Computed values

Crystal; Symmetry; Functional; Remark; Mixing energy relative to Ag₂Ga₂SSe₃ and Ag₂Sc₂SSe₃ in the C2 structure [meV per atom]
triclinic GaScAg₂SSe₃; P1; MS2; doubtful: it includes the strain energy of another functional's geometry; 6.702